We ran rSCAN on HfTaSi2O7 (C2) (remark: doubtful: it includes the strain energy of another functional's geometry) and found that its formation energy is -2.86 eV per atom.

We ran r2SCAN meta-GGA on Hf3TaN3 (R3m) and found that its density of states within about 0.2 eV of the Fermi level is 0.385 states/eV per atom.

We ran TM on In₂Mg₆N (P4/mmm, No. 123) and found that its formation energy is -0.26 eV per atom.

When TlNa₂PS₄ (I-42m, No. 121) is calculated with GW (G0W0@r2SCAN), the computed smallest direct gap is 4.388 eV.